DFT results

We ran rev-vdW-DF2 on SiH$_{3}$Cl adsorbed on a silicon-terminated Mo$_{3}$Si(110) slab precovered with 17.7 fluorine atoms per nm² (slab cell with a surface area of 1.35 nm²) (remark: this method missed its lab check on clean surfaces; the surface itself rearranges; it binds differently on the clean surface) and found that its change in adsorption energy from the clean surface (positive if weaker) is 1.31 eV.

When RhH(CO)$_{4}$ adsorbed on Rh(111) already carrying 7.9 CO adsorbates per square nanometre (slab cell with a surface area of 1.01 nm²) is calculated with rev-vdW-DF2 (remark: this method missed its lab check on clean surfaces; a bond is so stretched that an adsorbate may be little more than its pieces; a ligand is bound by another atom than usual; a pose with a barely broken bond is lower; an adsorbed state may be short-lived; it may split as it lands), the change in adsorption energy from the clean surface (positive if weaker) is 1.16 eV.

When EtCp adsorbed on Ni/Si-terminated NiSi(111) precovered with 1.3 (EtCp) per nm² (1.54 nm² cell) is calculated with r²SCAN+rVV10//rev-vdW-DF2 (remark: the same calculation in rev-vdW-DF2 missed its lab check on clean surfaces; the clean surface's cell may differ in width), the change in adsorption energy from the clean surface (positive if weaker) is 0.25 eV.

We ran RPBE//rev-vdW-DF2 on Ru(CH2CHCH2)2(cod) adsorbed on Ru(0001) precovered with 7.5 NH per nm² (1.59 nm² cell, cod: 1,5-cyclooctadiene) (remark: the same calculation in rev-vdW-DF2 missed its lab check on clean surfaces; it may split as it lands; the layer has a lower arrangement that the search missed; it binds differently on the clean surface) and found that its change in adsorption energy from the clean surface (positive if weaker) is 0.00 eV.

We ran optB88-vdW//rev-vdW-DF2 on atomic nitrogen bound to Mo(110) in the presence of 2.3 preadsorbed acac ligands per nm² (1.75 nm² cell, acac: acetylacetonate) (remark: the same calculation in rev-vdW-DF2 missed its lab check on clean surfaces; the layer has a lower arrangement that the search missed; the clean surface's cell may differ in width) and found that its change in adsorption energy from the clean surface (positive if weaker) is 0.09 eV.

We ran r²SCAN+rVV10//rev-vdW-DF2 on Al(CH$_{3}$)$_{2}$Cl on NiAl(110), Al/Ni-terminated, precovered with EtCp at 3.0 nm⁻² (slab cell with a surface area of 1.64 nm²) (remark: the same calculation in rev-vdW-DF2 missed its lab check on clean surfaces; it may split as it lands; the clean surface's cell may differ in width; it binds differently on the clean surface) and found that its change in adsorption energy from the clean surface (positive if weaker) is 0.03 eV.